DFT results

formula & space group & functional & max. Γ phonon freq. (computed cell) [cm⁻¹] \\
\hline
orthorhombic Ca$_3$SSe$_2$ & Immm, no. 71 & PBEsol & 263.0 \\